Simulation summary

Ir2Se3 (Pbcn), (010) slab, 9.5 Å thick film / PBE (remark: doubtful: it includes the strain energy of another functional's geometry) / surface energy γ 1.06 J m⁻²
O4Sr2V, (001) film, thickness t ≈ 13 Å / PBEsol / net magnetic moment μ 0.11 Bohr magnetons per atom
LaNiBP (P4/nmm), (100) surface, 10.1 Å film / PBEsol / surface energy γ 1.26 J m⁻²
S2Se4Zr3 (P-3m1), neutral selenium antisite on the zirconium site (next to 6 Se), 36 atoms/cell / optB86b-vdW / computed largest spacing between adjacent energy levels near the Fermi level 0.437 eV / computed HOMO-LUMO energy gap ΔEHL 0.437 eV
AlGaInO6Sc (Cm) / SevenNet-0 (machine-learned potential) / polycrystalline shear modulus in the Voigt-Reuss-Hill approximation 58.67 GPa / aggregate Young's modulus Y (VRH) 154.4 GPa / highest Γ-point phonon frequency of the simulation cell 729.3 cm-1 / ΔE_mix vs. Cm InGaAl2O6 and Cm InGaSc2O6 -46.33 meV atom⁻¹ / Poisson's ratio (Voigt–Reuss–Hill average) 0.315 / longitudinal sound speed in the polycrystalline material 6.736 km s⁻¹
CaCsH3 (R-3m), sodium-for-calcium substitution, 1 in every 7, with -1% equibiaxial strain parallel to (111) in the ordered crystal's frame / AM05 / computed largest spacing between adjacent energy levels near the Fermi level 2.831 eV / computed HOMO-LUMO energy gap ΔEHL 0.000 eV
CGe2Si4 (Cm), magnesium-for-silicon substitution (site 1 of 8), sublattice concentration 1/16 / r2SCAN / DOS within ~0.4 eV of EF 0.115 states/eV per atom
CsCl-type CoFe / PBEsol / DOS within ~0.2 eV of EF 0.760 states/eV per atom / average vF 3.703 10⁵ m/s / degree of spin polarisation around EF -59.31 % / maximum spin magnetic moment on a single atom 2.714 Bohr magnetons; vs lab value: ordered moment 3 μB (B2, for Fe, ordered alloy, approximate value, polarised neutron diffraction)
Hf3La4O14Zr (R-3m) / PBE / compression modulus 160 GPa
PbO-type FeTe, neutral iron-site vacancy, supercell of 32 atoms, under tellurium-rich conditions / rev-vdW-DF2 / formation enthalpy 0.53 eV
N3Nb2V (P-62m) / r2SCAN / unit-cell edge length a 4.999 Å / lattice constant c 2.807 Å / calculated density 7.620 g cm⁻³ / average distance from each atom to its closest neighbor 2.161 Å / average bond length from V to its 6 closest atoms 2.142 Å
AlAs3Ga3Sb (R3m) / LDA (remark: doubtful: it includes the strain energy of another functional's geometry) / ΔE_mix vs. P-43m Al4SbAs3 and P-43m Ga4SbAs3 3.715 meV atom⁻¹
ordered Sn0.25Si0.25Ge0.5 (R3m), (11-20) slab, 8.4 Å thick hydrogen-passivated film / LAK / electron affinity 3.31 eV
CSi3 (R3m), (11-20) surface, 5.1 Å film / PBE / computed bandgap energy 0.00 eV
Janus PtSSe / PBE+D3(BJ) (remark: doubtful) / DOS within ~0.2 eV of EF 0.150 states/eV per atom
BNi2 (I4/mcm) / PBE / DOS within ~0.4 eV of EF 0.617 states/eV per atom
rock-salt CaSe (Fm-3m) / GW (G₀W₀@PBE) / computed bandgap energy 3.48 eV; vs lab value: band gap 3.85 eV (NaCl structure, 2 K, indirect, X-Gamma)
Lu2Se3 (Immm), (010) slab, 8.3 Å thick film / r2SCAN / valence band maximum below the vacuum level 5.63 eV
2H-AlP, (10-10) slab, 6.7 Å thick film / PBEsol / surface energy γ 0.85 J m⁻²
chalcopyrite NaPN2 (I-42d), (110) surface, 8.8 Å film / PBEsol / computed minimum direct energy gap 2.942 eV
Al4Ir2MoRu2 (P3m1), neutral aluminum-site vacancy (next to 1 Ir, 3 Mo and 6 Ru), 36-atom host supercell, chemical potentials taken from the elemental phases / MS2 (remark: doubtful: it includes the strain energy of another functional's geometry) / formation enthalpy -0.35 eV
F4SnSr (R-3m), oxygen-for-fluorine substitution (next to 3 Sn and 1 Sr), sublattice concentration 1/16 / PBEsol / net μ_spin per cell 1 Bohr magnetons / maximum spin magnetic moment on a single atom 0.223 Bohr magnetons
AsGa2In3P4 (Cm), neutral arsenic antisite on the phosphorus site (site 3 of 4), 30-atom host supercell, chemical potentials taken from the elemental phases / PBE+D3(BJ) (remark: doubtful: it includes the strain energy of another functional's geometry) / formation enthalpy 0.20 eV
ordered Sn0.5Ge0.5 (Pmna), (100) slab, 4.3 Å thick hydrogen-passivated film / LDA / computed minimum direct energy gap 1.722 eV